Simulation summary

The (101) surface plane of GaIr5Ti2 (P4/mmm) was studied in DFT (r2SCAN), where its E_vac − EF equals 4.81 eV.
Within DFT (r2SCAN), the (112) surface plane of Ga4Hf8N (P4/mmm) is found to have an E_vac − EF of 3.77 eV.
Within DFT (r2SCAN), the (0001) surface plane of Ta2ZrC2 (R-3m) is found to have an E_vac − EF of 4.96 eV.
Within DFT (r2SCAN), the (310) surface plane of Ti3P (P4_2/n) is found to have an E_vac − EF of 3.63 eV.
Within DFT (r2SCAN), the (021) surface plane of Zr3P (Cmcm) is found to have an E_vac − EF of 3.65 eV.
Within DFT (r2SCAN), the (310) surface plane of Be4RhNi4Si (P4/m) (spin-unpolarized) is found to have an E_vac − EF of 5.06 eV.
Within DFT (r2SCAN), the (0001) surface of TaNiB (P-3m1) is found to have an E_vac − EF of 3.82 eV.
The (10-10) surface plane of Zr2Te (P6_3/mmc) was studied in DFT (r2SCAN), where its E_vac − EF equals 4.10 eV.